DFT results

## Al2Se3 (space group Pna2_1, no. 33), 1.5 GPa
evGW0@PBEsol results
theoretical E_gap: 1.8 eV
measured: Al2Se3 (defect wurtzite, P63mc) at ambient pressure: band gap = 3.1 eV (300 K)

## RbCr5S8 (space group C2/m, no. 12), +0.5% isotropic strain within the (001) plane
GW (G0W0@r2SCAN) results
theoretical E_gap: 1.8 eV